Calculated properties

1. pristine TiN(100) compared to amorphous Si3N4 bearing NH2 (4.3 nm⁻²) and NH (4.3 nm⁻²), initial uptake of tricarbonyl(1,3-cyclohexadiene)ruthenium after the inhibitor acetylacetone (enol) (100 Pa; a layer with a one-molecule gap in each cell wherever it stays), partial pressure of the precursor: 10 Pa: transition-state theory on optB88-vdW//r²SCAN+rVV10 (no better than guessing on published processes) (remark: r2SCAN+rVV10 missed its lab check on sticking probabilities; first steps on ideal surfaces, not a film's selectivity; one patch of a glass that a learned potential made; the slab has a lower form; this approach missed its lab check on selectivity; uptake on TiN(100) may be too low) decades of uptake selectivity, TiN(100) over Si3N4, at 150 °C -8.1, decades of uptake selectivity, TiN(100) over Si3N4, at 250 °C -6.7, decades of uptake selectivity, TiN(100) over Si3N4, at 350 °C -5.8